the gas-phase electron-impact dissociative ionization GaCl₂(PH₃) + e⁻ → PH₃⁺ + GaCl₂ + 2e⁻ was studied in r2SCAN-D4//ωB97X-D3(BJ) (remark: not checked against measurements), where its thermochemical onset at 0 K equals 10.19 eV. Within PBE0-D3(BJ), gaseous PMe2(NEt2) is found to have a magnitude of the dipole moment of 1.39 D, a highest occupied molecular orbital (HOMO) energy of -6.15 eV, a computed ΔE_HOMO-LUMO of 5.94 eV, a ZPVE of 564.3 kJ/mol, a standard entropy S° at 298 K of 438 J/(mol K) and a strongest infrared absorption peak, harmonic wavenumber of 3122 1/cm. Within r2SCAN ΔSCF on r2SCAN+rVV10 geometries, a Cl atom (bonded to Si of the surface) of reacted SiMe3Cl (split into C3H8Si (on N and Si), H (on N) and Cl (on Si)) on bare β-Si₃N₄ (0001) surface (adsorbate coverage of 0.67 per nm²) (remark: its lab check passed, but had no case like this; the surface is metastable, as it has a lower form; other products may be lower) is found to have a binding energy Eb of the chlorine 2p3/2 level with respect to the vacuum level of the surface without adsorbates (calibrated to one measured line) of 204.77 eV. Within HSE06-D3//r2SCAN+rVV10, CH₂F₂ on the 2×1 reconstructed Si(100) surface terminated by one Cl per dimer atom (non-dissociative adsorption, θ = 0.85 nm⁻²) (remark: not checked against measurements) is found to have an E_ads (negative for stable adsorption) of -0.15 eV. Sn replacing In in cubic InAs [F4̄3m, cubic] (q = +1, n_def = 1 × 10²⁰ cm⁻³, no scattering by free carriers) was studied in PBEsol (partly with r2SCAN force constants) + T-matrix and Boltzmann transport (remark: the same calculation in r2SCAN missed its lab check on dopants that give free carriers; the defect's scattering is probably a little low; the host's gap nearly or wholly closes in this functional), where its lattice thermal conductivity at 300 K with defect scattering from force-constant changes only equals 18.9 W/m-K. P21/c HfO₂ with 3.12% of the cations replaced by La and 3.12% by Ta (zero external stress, random alloy modelled by one Hf₃₀LaTaO₆₄ SQS) was studied in r2SCAN meta-GGA, where its one third of the trace of the static dielectric tensor at fixed strain equals 18.4, its minimum principal static dielectric constant (clamped, constant strain) equals 15.1, its intermediate principal static dielectric constant (strain-clamped) equals 19.2 and its largest principal static dielectric constant at fixed strain equals 21.1. Li replacing Sn in cassiterite (SnO₂) was studied in r2SCAN meta-GGA (remark: the spin is unsure), where its number of unpaired electrons per defect of charge -1 equals 2, its number of unpaired electrons per defect of charge -2 equals 1, its number of unpaired electrons per defect of charge -3 equals 0.0, its m_loc(Li), q = -1, PAW-sphere projection equals -0.01 μ_B and its m_loc(Li), q = -2, PAW-sphere projection equals 0.00 μ_B. Within ωB97M-V//ωB97X-D3(BJ), the gas-phase ligand-exchange reaction TiI₄ + SiH₂Cl₂ → TiHI₃ + SiHCl₂I (remark: not checked against measurements) is found to have a ΔH_rxn at 298 K of 80.3 kJ/mol, a Gibbs free energy of reaction at 100 °C and 1 bar of 68.1 kJ/mol, a Gibbs free energy of reaction at 200 °C and 1 bar of 64.1 kJ/mol, a Gibbs free energy of reaction at 300 °C and 1 bar of 59.9 kJ/mol and a Gibbs free energy of reaction at 400 °C and 1 bar of 55.6 kJ/mol. Within r2SCAN meta-GGA, an In atom (bonded to 5 O; to 4 O without the defect; 3.76 Å from the defect) at interstitial H (charge -1; as H on metal; nearest metals Ga at 1.6 Å, In at 2.2 Å, Zn at 3.2 Å, Zn at 3.3 Å and Zn at 3.3 Å) in amorphous oxide with a metal composition of In:Ga:Zn = 3:1:2 (remark: such values missed their lab check, which had only other elements; a learned potential made the glass; usually not the lowest form at this charge) is found to have a ¹¹⁵In quadrupolar coupling constant C_Q of 244 MHz and an EFG tensor asymmetry of 0.79. A Zn atom (bonded to 4 O at 1.91 to 2.05 Å) in amorphous In-Ga-Zn oxide (In:Ga:Zn = 5:1:6) (defect-free, quenched sample 3) was studied in LAK on r2SCAN geometries (remark: such values missed their lab check; a learned potential made the glass), where its ⁶⁷Zn quadrupolar coupling constant C_Q equals -20.0 MHz. a 6-atom Pd cluster on bare TiN(100) (lowest form found, unreacted with the surface) was studied in RPBE (remark: the same calculation in r2SCAN+rVV10 missed its lab check; a larger cell may hold a lower, longer shape; this method wrongly makes the bulk metal magnetic), where its energy per atom relative to the bulk metal equals 0.65 eV. Within r2SCAN+rVV10, an inhibitor layer of pyrrole (bound by pyrrole → C4H4N* + ½ H2) on clean Cu(111) (surface cell area 1.48 nm²) (remark: this method missed its lab check on layers' densities and losses) is found to have a differential adsorption reaction energy per molecule, 0 → 0.7 molecules/nm² (negative = exothermic) of -0.52 eV, a differential adsorption reaction energy per molecule, 0.7 → 1.3 molecules/nm² (negative = exothermic) of -0.48 eV, a differential adsorption reaction energy per molecule, 1.3 → 2 molecules/nm² (negative = exothermic) of -0.46 eV, a differential adsorption reaction energy per molecule, 2 → 2.7 molecules/nm² (negative = exothermic) of -0.35 eV and a differential adsorption reaction energy per molecule, 2.7 → 3.4 molecules/nm² (negative = exothermic) of -0.24 eV. Within RPBE on r2SCAN+rVV10 geometries, one Ir atom on a free-standing octahedral (1T) PtSe₂ monolayer missing one Se atom from its upper face (remark: not checked against measurements; may not be converged; from below, a trap on the path costs more to leave; assumes that the spin changes freely) is found to have a penetration barrier from above, relative to the landing site of 2.56 eV and a permeation barrier through the sheet from the lower side, relative to the adsorption site where the atom lands of 0.47 eV. A neutral Al atom on Si's site in 4H-SiC (112̄0) surface with all dangling bonds capped by H (1.07 nm² supercell) was studied in RPBE//r2SCAN+rVV10 (remark: r2SCAN+rVV10 missed its lab check), where its segregation energy from the fifth atomic layer to the top atomic layer (negative if favourable) equals 0.40 eV, its segregation energy from the fifth atomic layer to the second atomic layer (negative if favourable) equals 0.10 eV, its segregation energy from the fifth to the third atomic layer (negative if favorable) equals 0.00 eV, its segregation energy from the fifth atomic layer to the fourth atomic layer (negative if favourable) equals 0.00 eV and its segregation energy from the fifth atomic layer to the top atomic layer, with that site's H gone to the gas as ½ H2 (negative if favourable) equals -0.62 eV. monolayer WSe₂ capped with one MoSSe layer (S-Mo-Se, Se facing up) in AbA CaC stacking order (registry given bottom first, anions in caps, strained to a shared lattice constant a) was studied in r2SCAN+rVV10 (remark: not checked against measurements), where its K-point valence band edge referenced to the upper vacuum level equals -4.631 eV, its layer 1 character of the valence-band maximum (bottom layer = 1) equals 99 %, its layer 2 character of the valence-band maximum (bottom layer = 1) equals 1 %, its CBM energy at the K point referenced to the top-surface vacuum level equals -3.999 eV, its layer-projected weight of the conduction band minimum (CBM) on layer 1 from the bottom equals 0.00 % and its layer-projected weight of the conduction band minimum (CBM) on layer 2 from the bottom equals 100 %. the gas-phase ion-pair formation e⁻ + n-C3F7I → CF3CFCF2I⁺ (rearranged) + F⁻ + e⁻ (parent molecule: heptafluoro-1-iodopropane) was studied in PBE0-D3(BJ)//ωB97X-D3(BJ) (remark: not checked against measurements), where its thermochemical onset at 0 K equals 9.82 eV. Within r2SCAN on r2SCAN+rVV10 geometries, a surface Rh atom (bonded to 9 Rh, and to Cl and Al of the adsorbate; 0.1 Å above the adsorbate-free surface's top heavy atom) beside reacted AlMe2Cl (split into CH3AlCl (on Rh) and CH3 (on Rh)) on bare Rh(111) (coverage 1.01 per nm²) (remark: other products may be lower) is found to have a Bader charge on Rh in the ground state of 0.04 e and a Bader charge on core-ionised Rh, counting the hole's positive charge of -0.07 e. an isolated neutral K–Pd atom pair (lowest state found, referenced to the free atoms) was studied in scalar-relativistic Hartree-Fock (remark: not checked against measurements), where its interatomic potential energy U(r) at r = 0.6 Å equals 903.9 eV, its interatomic potential energy U(r) at r = 0.7 Å equals 536.2 eV, its interatomic potential energy U(r) at r = 0.8 Å equals 314.7 eV, its interatomic potential energy U(r) at r = 0.9 Å equals 190.6 eV, its interatomic potential energy U(r) at r = 1 Å equals 119.8 eV and its interatomic potential energy U(r) at r = 1.1 Å equals 77.41 eV. Within PBEsol ΔSCF on r2SCAN geometries, the complex formed by Mg replacing Si and a missing O atom in low quartz (SiO₂) (charge -2, atom: Mg with 3 O at 1.90 Å, part of the defect) (remark: such values missed their lab check, which had only other elements; the frozen core may make Mg's shifts 10 to 20% too large) is found to have a Mg 2p XPS chemical shift vs. Mg on the Si site (q = -2) of 0.26 eV. Within r2SCAN+rVV10, the etch reaction AlF3(s) + Hacac(g) → AlF2(acac)(g) + HF(g) of crystalline AlF₃ [R-3c] is found to have an overall reaction energy per removed atom of 2.24 eV. the complex of Nb(C₂H₅)F₄ with Zn(C₂H₅)F formed when NbF₅ and Zn(C₂H₅)₂ exchange ligands in the gas phase (2S+1 = 1) was studied in ωB97X-D3(BJ), where its relative entropy at 298 K and 1 bar (vs. separated reactants) equals -165.4 J/(mol K), its length of the shorter additional bond between the reactants (F-Zn) equals 2.13 Å, its Mayer bond order of the shorter additional F-Zn bond between the two reactants equals 0.22, its d(F–Zn) of the longer extra bond linking the two reactants equals 2.16 Å, its bond order (Mayer) of the longer extra fluorine–zinc bond joining the two reactants equals 0.21 and its net charge of the first reactant fragment from Hirshfeld population analysis equals -0.26 e. Within HSE06 (relaxed in HSE06), a +2 charged peroxide defect (self-trapped holes) in amorphous In₂O₃ (remark: a learned potential made the glass; not checked against measurements, and a related check on crystals missed) is found to have a standard deviation over sites at the top of the valence band of the effective correlation energy U of 0.30 eV. dissociation of adsorbed CH₃I into CH₃* and I* on Si-terminated Mo₃Si(110) was studied in rev-vdW-DF2, where its stretched C-I bond length in the TS geometry (bond breaking) equals 2.63 Å, its absolute value of the transition-state imaginary frequency, frozen slab equals 432 1/cm, its q_Bader(ads) at the TS equals -0.18 e and its ZPVE correction to the forward barrier height equals -0.04 eV. Within DFT (PBEsol), w-Al₀.₇₅Sc₀.₂₅N with 6.25% O on the anion sublattice and 2.08% compensating vacancies on the cation sublattice ((0001) film, εxx = εyy = -1%, single SQS cell (Al₃₅Sc₁₂N₄₅O₃)) (remark: not checked against measurements) is found to have a unit-cell dimension a of 3.196 Å and a c-axis length of 5.044 Å. Within PBEsol (partly with r2SCAN force constants) + T-matrix and Boltzmann transport, interstitial Mg in zinc-blende InP (q = +2, defect density 1×10²⁰ cm⁻³, RTA at 300 K, without phonon-carrier scattering) (remark: the same calculation in r2SCAN missed its lab check on dopants that give free carriers; the defect's scattering is probably a little low) is found to have a phonon frequency at 50% cumulative lattice thermal conductivity of 1.1 THz and a phonon MFP Λ at κ_cum/κL = 50% of 580 nm. Within HSE06 on r2SCAN geometries, an O atom (bonded to 2 Ga and 1 Zn at 1.85 to 2.13 Å) in amorphous oxide with a metal composition of In:Ga:Zn = 2:2:1 (defect-free quenched configuration #5) (remark: such values missed their lab check; a learned potential made the glass) is found to have an oxygen-17 quadrupolar coupling C_Q of 5.54 MHz. gaseous BaS (name: barium monosulfide) was studied in ωB97M-V//ωB97X-D3(BJ), where its S 3p contribution to the orbital from which the electron is removed in vertical ionisation equals 82 %, its vacated-MO fraction outside the free atoms' occupied AO shells (vertical ionization) equals 12 % and its root-mean-square (RMS) radius of the orbital from which the electron is removed in vertical ionization equals 1.8 Å. the decomposition of surface-bound MoOI₃ to surface-bound MoI₃ and oxygen adatom on Mo(110) was studied in r2SCAN+rVV10//rev-vdW-DF2 (remark: this method puts whole depositions too far uphill; a bond is so stretched that an adsorbate may be little more than its pieces), where its energy of reaction with all species adsorbed separately equals -0.45 eV. Within ωB97M-V//ωB97X-D3(BJ), the gas-phase dissociation ZrF(NMe2)2⁺ → ZrF(NMe2)⁺ + NMe2 (remark: not checked against measurements) is found to have a dissociation energy D_0 of 4.24 eV. Within optB88-vdW//rev-vdW-DF2, the reaction Ir(EtCp)* + O* → Ir* + cyclo[C(CH2CH3)(O)CHCHCHCH]* on Ir(211) (remark: this method puts whole depositions too far uphill) is found to have an energy of reaction with all species adsorbed separately of 0.97 eV. Within RPBE on r2SCAN+rVV10 geometries, a shorted capacitor of wurtzite Al0.67Sc0.33N (0001) between Pt(111) electrodes (8 cation planes thick, ordered alloy with zigzag chains of the rarer cation, fcc Pt strained to fit the film, abrupt single-domain model, with 1/3 N added for each outermost cation at its top interface, polarized toward the top interface) (remark: not checked against measurements) is found to have a top-contact Schottky barrier for electrons minus that of the stoichiometric contact of -0.04 eV. Within binary-encounter-Bethe (BEB) theory on Hartree-Fock orbitals with an ωB97M-V threshold, gaseous PO2Cl (name: chlorodioxophosphorus) (remark: not checked against measurements) is found to have a Maxwellian-averaged ionization rate coefficient at an electron temperature of 2 eV of 4e-17 m³/s, a Maxwellian-averaged ionization rate coefficient at an electron temperature of 3 eV of 5.5e-16 m³/s, a Maxwellian-averaged ionization rate coefficient at an electron temperature of 5 eV of 5.4e-15 m³/s and a Maxwellian-averaged ionization rate coefficient at an electron temperature of 10 eV of 3.8e-14 m³/s.